Calculated properties

formula	symmetry	case	experimental value	functional	remark	result
Cs2Au2Br3Cl3	Fmm2	-	-	PBE	doubtful	calculated energy of the lowest unoccupied state relative to the highest occupied state 0.988 eV
antifluorite K2Se	Fm-3m	-	-	LDA	-	B0 21 GPa
(0001) β-Si3N4 surface	-	7.3 Å slab	Si3N4 (phase not stated): mean surface energy = 1.8 J/m² (clean powder)	PET-OMAD-S (machine-learned potential)	-	surface energy σ 2.83 J m⁻²
ScInN2	P4/mmm	-	-	PET-OMat-S (machine-learned potential)	-	highest Gamma-point phonon wavenumber of the calculated cell 499.4 cm⁻¹; mixing enthalpy with respect to Fm-3m ScN and Fm-3m InN 67.82 meV per atom
(0 0 1) cubic ZrOS surface	-	11.3 Å slab	-	LDA	-	E_vac − E_CBM 3.06 eV
K4ZnAsP	R3m	-	-	RPBE	doubtful: it includes the strain energy of another functional's geometry	mixing enthalpy with respect to R-3m K4ZnAs2 and R-3m K4ZnP2 0.986 meV per atom
PbSn2O3	P21/m	(010) surface, 3.9 Å film	-	PBEsol	-	mean nearest-neighbour distance 2.123 Å; vertical distance between the film's topmost and bottommost nuclei 2.044 Å; shortest interatomic distance d_min 2.079 Å
SnPb2Se2Te	C2/m	-	-	PBEsol	-	unit cell dimension a 7.516 Å; cell parameter along the b axis 13.09 Å; cell parameter along the c axis 4.336 Å